Computed values

RhAsTe [P213], (001) surface, 15.4 Å film | HSEsol | VBM depth below vacuum 5.26 eV
ordered InGaS1.5Se1.5 [C2], (100)-oriented surface, 4.8 Å thick | PBEsol | VBM depth below vacuum 5.92 eV
GeHgS [P3m1], (11-20)-oriented surface, 7.1 Å thick | HSE06 | VBM depth below vacuum 5.57 eV
Ag2SnSe3 [Fdd2], (010) surface, 12.8 Å film | PBEsol | VBM depth below vacuum 5.22 eV
ordered Cd0.5Zn0.5S0.75Se0.25 [R3m], (11-20)-oriented surface, 6.0 Å thick | HISS | VBM depth below vacuum 6.77 eV
ordered Hf0.5Ti0.5NiSi [R3m], (11-20)-oriented surface, 7.9 Å thick | r²SCAN | VBM depth below vacuum 4.09 eV
ordered Sc0.4In0.4Ga0.2N [Immm], (010)-oriented surface, 4.6 Å thick | PBEsol | VBM depth below vacuum 4.30 eV
ordered AlP0.5Sb0.5 [I-42d], (110)-oriented surface, 8.2 Å thick | r2SCAN+D3(BJ) | VBM depth below vacuum 5.46 eV
HfSe3Sn [P2_1/m], freestanding sheet, thickness of 2 layers | r2SCAN+rVV10 | VBM depth below vacuum 5.07 eV
BaO4W [P2_1/m], (001)-oriented surface, 14.6 Å thick | SOGGA (remark: doubtful: the result may owe much to the strain of another method's geometry) | VBM depth below vacuum 5.79 eV
Po3Ra [P4/mbm], (100)-oriented surface, 16.5 Å thick | HSE06 | VBM depth below vacuum 5.08 eV
Cs2ZrCl6 [Fm-3m], (111) surface, 12.0 Å film | TPSS | VBM depth below vacuum 6.93 eV